DFT results

crystal  space group  theory  calculated least direct gap [eV]  calculated band gap with spin-orbit coupling [eV]
YGaS2  R-3m, #166  DFT-HSE06  2.48  1.36
NaBa3NbO6  R-3c, #167  DFT-HSE06  4.64  4.64